V2PdAu5 (No. 139) by HSE06 hybrid DFT (remark: doubtful: it includes the strain energy of another functional's geometry) => excess enthalpy over a mechanical mixture of Pm-3m VPd3 and Pm-3m VAu3 -15.82 meV atom⁻¹